Computed values

Within the RPA on formation and cohesion (on r²SCAN's orbitals), CaCoC [P21/c] (remark: from ferromagnetic hcp Co) is found to have a formation energy by the RPA of -0.06 eV per atom.